Calculated properties

Calculations on AsB8P6Sb (space group No. 38) with DFT-LDA (remark: doubtful: it includes the strain energy of another functional's geometry) yield an energy of mixing from B4P3As and B4P3Sb in the I-42m structure of 6.749 meV/atom.